First-principles data

AlAs3BGa (Cm); r²SCAN+rVV10; formation energy: -0.3 eV/atom
Ba4Pd4Li3AgZn4 (R3m); AM05; formation energy: -0.3 eV/atom
Cu2In2S4SeZn (Cm); r²SCAN+D4 (remark: doubtful: it includes the strain energy of another functional's geometry); formation energy: -0.7 eV/atom
AgCl6Fr2Sc (Fm-3m); PET-MAD-S 1.6+D3(BJ) (machine-learned potential); formation energy: -2.2 eV/atom